Calculations on a neutral vacant Sr site (Va_Sr) (next to 12 Rh and 6 Zn) in orthorhombic Sr2Rh5Zn5 [Pmmm, no. 47] (24-site supercell) with PBEsol yield a density of states within about 0.4 eV of the Fermi level of 0.752 states/eV per atom. Calculations on O-site F (F_O) (4-fold site) in monoclinic KLaTi2O6 [C2/m, no. 12] (1 out of 18) with DD-r2SCANH yield a calculated widest gap near the Fermi level of 3.730 eV, a calculated gap between filled and empty levels of 2.802 eV, a net spin moment of the cell of 1 μB and a largest spin moment on one atom of 0.810 μB. With r2SCAN, we obtain for neutral Ga on the Al site (Ga_Al) in tetragonal ordered In0.5Ga0.25Al0.25As [I-42m, no. 121] (40-site supercell) a mean outward shift of the defect site's first shell of neighbours of 0.003 Å and a largest shift of a host atom of 0.005 Å. Calculations on a neutral vacant Hf site (Va_Hf) in tetragonal HfAgZn [I4mm, no. 107] (27-site supercell) with PBEsol yield a density of states within about 0.4 eV of the Fermi level of 0.696 states/eV per atom. Calculations on orthorhombic TaPt2 [Immm, no. 71] with BLYP (remark: doubtful: it includes the strain energy of another functional's geometry) yield an energy of formation of -0.66 eV per atom. Calculations on tetragonal BaAgO2 [P4/mmm, no. 123] with WC yield a density of states within about 0.4 eV of the Fermi level of 0.245 states/eV per atom. With r2SCAN, we obtain for neutral Cr on the B site (Cr_B) (site 2 of 3) in hexagonal CrB2 [P63/mmc, no. 194] (48-site supercell) a density of states within about 0.4 eV of the Fermi level of 0.361 states/eV per atom. Calculations on Nb-site Pt (Pt_Nb) in monoclinic Nb2O5 [C2/m, no. 12] (1 out of 8) with PBEsol yield a net spin moment of the cell of 1 μB and a largest spin moment on one atom of 0.334 μB. With r2SCAN+D3(BJ), we obtain for a neutral vacant Ga site (Va_Ga) (site 5 of 6) in monoclinic Ga8N7P [Cm, no. 8] (32-atom simulation cell, with respect to the elemental phases) a defect formation energy of 6.55 eV. Calculations on orthorhombic Cu5Sn [Cmmm, no. 65] with HSE03 yield a calculated band gap of 0.00 eV. In experiments on Cu5Sn (phase not stated), the band gap is 0 eV (metallic, no gap). Calculations on a neutral K interstitial in K3Ag3Sb2 [R-3m] (32-atom cell, from the pure elements) with PET-OMat-S (machine-learned potential) yield a defect formation energy of 0.55 eV. With HSE06, we obtain for a neutral vacant N site (Va_N) (site 4 of 8) in monoclinic ordered Sc0.25In0.125Al0.625N [Pm, no. 6] (32-site supercell) (remark: doubtful: the run may have ended in a false, metastable or unconverged electronic or spin state) a calculated widest gap near the Fermi level of 1.881 eV, a calculated gap between filled and empty levels of 0.000 eV, a net spin moment of the cell of 0.000 μB and a largest spin moment on one atom of 0.000 μB. Calculations on cubic LiNbFeSn [F-43m, no. 216] with PBEsol+DMFT yield a largest lasting moment of a d shell in the paramagnet of 0.000 μB and a largest instantaneous moment of a d shell of 1.747 μB. With HSE06, we obtain for the (0001) face of rhombohedral Au3ZnSn3 [R-3, no. 148] (t_film = 11.5 Å) (remark: doubtful: it includes the strain energy of another functional's geometry) a surface energy of 0.29 J/m². With r2SCAN+SOC, we obtain for a neutral vacant Zr site (Va_Zr) (next to 2 C and 4 N) in orthorhombic Hf6Zr2CN7 [Pmmm, no. 47] (32-atom simulation cell, with respect to the elemental phases) (remark: doubtful: it includes the strain energy of another functional's geometry) a defect formation energy of 3.44 eV. Calculations on Y2LuScO6 [P21/c] with HSE06 yield a lattice constant a of 8.152 Å, a lattice constant b of 5.476 Å, a lattice constant c of 5.768 Å, a density of 6.370 g/cm³, a mean distance to the nearest neighbour of 2.146 Å and a β of the conventional cell of 91.02 °.